{"compound": "A-type lanthanum(III) oxide", "system": "pair made of substitutional N on the O site and substitutional F on the O site (NO–FO), defect charge -2, O_6c and O_4c sites, C1 point symmetry", "method": "PBEsol at r2SCAN's lattice", "mean distance from N to 2 La neighbours (for the defect's N, 70-site cell, one k-point) [Å]": 2.299, "mean distance from F to 3 La neighbours (for the defect's F, 70-site cell, one k-point) [Å]": 2.751}